HSE06 on r2SCAN geometries run on a-InGaZnO (In:Ga:Zn = 2:1:3), Zn atom (bonded to 4 O; 3.57 Å from the defect) at an O vacancy holding one H (charge +1; as H on metal; the missing O was bonded to 1 In, 1 Ga and 2 Zn; nearest metals Zn at 1.8 Å, Zn at 1.9 Å, In at 2.2 Å, Ga at 2.3 Å and Zn at 3.4 Å) (remark: such values missed their lab check; a learned potential made the glass) finished: ⁶⁷Zn quadrupolar coupling constant C_Q = -20.7 MHz
LAK on r2SCAN geometries run on amorphous Ga-Zn mixed oxide with a molar Ga-to-Zn ratio of 1:5, Zn atom (bonded to 4 O at 1.94 to 2.01 Å) (the lower in coupling of 2 such), pristine, quenched model 5 (remark: such values missed their lab check; a learned potential made the glass) finished: ⁶⁷Zn quadrupolar coupling constant C_Q = 7.3 MHz
r2SCAN with semicore states run on a-InGaZnO (In:Ga:Zn = 1:1:2), Zn atom (bonded to 4 O at 1.86 to 2.01 Å), pristine, quenched model 8 (remark: such values missed their lab check; a learned potential made the glass) finished: ⁶⁷Zn quadrupolar coupling constant C_Q = -17.8 MHz
r2SCAN with semicore states run on amorphous Ga-Zn mixed oxide with a molar Ga-to-Zn ratio of 1:2, Zn atom (bonded to 4 O at 1.94 to 1.97 Å), pristine, quenched model 5 (remark: such values missed their lab check; a learned potential made the glass) finished: ⁶⁷Zn quadrupolar coupling constant C_Q = -19.4 MHz